DFT results

a-S50Ge35Te15 | r2SCAN+rVV10 (remark: a learned potential made the glass) | mass per unit volume: 3.52 g/cm³
a-SiO2-SrO (molar ratio 60:40) | r2SCAN+rVV10 (remark: a learned potential made the glass) | mass per unit volume: 3.40 g/cm³
a-SiO2-MgO-Al2O3 (molar ratio 66.3:30.1:3.6) | r2SCAN+rVV10 (remark: a learned potential made the glass) | mass per unit volume: 2.58 g/cm³
a-SiO2-SrO (molar ratio 74:26) | r2SCAN+rVV10 (remark: a learned potential made the glass) | mass per unit volume: 2.97 g/cm³
a-Te59Sb17Ge13Se11 | r2SCAN+rVV10 (remark: a learned potential made the glass) | mass per unit volume: 5.54 g/cm³
a-HfO2-SiO2-Al2O3 (molar ratio 62.7:29.2:8.1) | r2SCAN+rVV10 (remark: a learned potential made the glass) | mass per unit volume: 6.53 g/cm³
Co65Hf18Nb10Ta7 metallic glass | r²SCAN (remark: a learned potential made the glass) | density (d): 11.156 g/cm³ | average atomic coordination: 12.36 | average bond distance: 2.696 angstrom | energy of formation from the elements: -0.038 eV per atom
amorphous Ge47Se28Te25 | r2SCAN+rVV10 (remark: a learned potential made the glass) | density (d): 5.159 g/cm³ | Young's modulus (Y): 28.976 GPa | average atomic coordination: 2.943 | average bond distance: 2.604 angstrom | energy of formation from the elements: -0.047 eV per atom